{"formula": "Hf1 O9 Pb3 Ti1 Zr1", "sg": "P3m1", "case": "ε_biax = +2% in the (0001) plane, all other strains zero", "xc": "r²SCAN", "remark": "doubtful", "longest distance from Ti to its first shell of neighbours [Å]": 2.129}
{"formula": "ordered Zr0.5Ti0.5N", "sg": "Cmmm", "case": "biaxially strained by -0.5% in the (010) plane", "xc": "r²SCAN", "longest distance from Ti to its first shell of neighbours [Å]": 2.245, "strain normal to the (010) plane [%]": 0.338}
{"formula": "ordered Ba0.5Sr0.5Hf0.5Ti0.5O3", "sg": "Pmmm", "case": "ε_[001] = +1.5%, uniaxial", "xc": "PBE", "longest distance from Ti to its first shell of neighbours [Å]": 2.048, "mean transverse strain [%]": -0.353}
{"formula": "N3 Nb1 Ti1 Zr1", "sg": "Imm2", "case": "ε_[100] = -1.5%, uniaxial", "xc": "PBE", "longest distance from Ti to its first shell of neighbours [Å]": 2.220, "mean transverse strain [%]": 0.391}